PBE+U gives MnV2O6 (#12) a volume of 14.2 Å³/atom.
DFT-PBE predicts that LiAg3Ir2O6 (#12) has a largest atomic moment of 0.45 μB, a magnetisation of 0.15 T, a size of the spin polarisation at Fermi level of 94 % and a lead of parallel spins over the best other order of 6 meV per magnetic atom.
hybrid DFT (HSE06) predicts that Na2AgAs (Cmcm) has a calculated band gap of 1.25 eV.
hybrid DFT (HSE06) predicts that RbAlAs2S5 (#5) has a calculated band gap of 3.29 eV.